compound  symmetry  functional  computed bandgap [eV]
LiGaC  F-43m, cubic  revM06  3.0